[DFT (r2SCAN)] Y2Al3Sn4 (space group Cmce): mean Bader atomic volume of yttrium = 17.8 Å³, mean Bader atomic volume of aluminum = 14.2 Å³, mean Bader atomic volume of tin = 33.2 Å³
[DFT (r2SCAN)] Pt4CuSn (space group No. 12): mean imaginary dielectric constant ε₂ due to interband transitions at wavelengths of 800 to 2500 nm = 35